Calculated properties

compound & method & remark & reaction energy with each species adsorbed separately [eV] \\
\hline
loss of one H atom from adsorbed CCH2CH2CCCH2CHC to the Ru(0001) surface, leaving CCH2CH2CCCHCHC* and H* & rev-vdW-DF2 & not checked against measurements & -0.16 \\